formula, symmetry, method, result
As3GeMg2PPb, P1, PET-OMAD-S (machine-learned potential), G_VRH 20.04 GPa; polycrystalline Young's modulus (Hill) 53.11 GPa; ν_VRH 0.325; longitudinal sound speed in the polycrystalline material 4.075 km s⁻¹; shear sound speed (polycrystalline) 2.074 km s⁻¹; ΘD (elastic) 233.5 K
K2NiO2S2Sr2, I4/mmm, MACE-MPA-0 (machine-learned potential), G_VRH 12.65 GPa; polycrystalline Young's modulus (Hill) 33.34 GPa; elastic tensor component C11 58.32 GPa; elastic tensor component C12 35.85 GPa; elastic tensor component C13 7.29 GPa; elastic tensor component C33 60.21 GPa
RbPN2, I4/mcm, DFT (PBEsol), G_VRH 11.20 GPa; polycrystalline Young's modulus (Hill) 28.26 GPa; elastic tensor component C11 46.75 GPa; elastic tensor component C12 6.54 GPa; elastic tensor component C13 12.77 GPa; elastic tensor component C33 24.95 GPa
tin lead sulfide Sn3PbS8, R-3, PET-OMat-S (machine-learned potential), G_VRH 8.87 GPa; polycrystalline Young's modulus (Hill) 24.74 GPa; largest normal-mode wavenumber at the simulation cell's Brillouin-zone center 456.6 cm^-1; ν_VRH 0.395; longitudinal sound speed in the polycrystalline material 3.486 km s⁻¹; shear sound speed (polycrystalline) 1.455 km s⁻¹